Crystal, Space group, Case, Method, B-As bond length (most elongated bond of this type) under a tensile strain of 0% [Å], B-As bond length (most elongated bond of this type) under a tensile strain of 1% [Å], B-As bond length (most elongated bond of this type) under a tensile strain of 2.5% [Å], B-As bond length (most elongated bond of this type) under a tensile strain of 5% [Å], B-As bond length (most elongated bond of this type) under a tensile strain of 7.5% [Å], B-As bond length (most elongated bond of this type) under a tensile strain of 10% [Å]
BAs, F-43m, "in tension along [211], other stresses relaxed", r2SCAN, 2.072, 2.086, 2.107, 2.146, 2.189, 2.239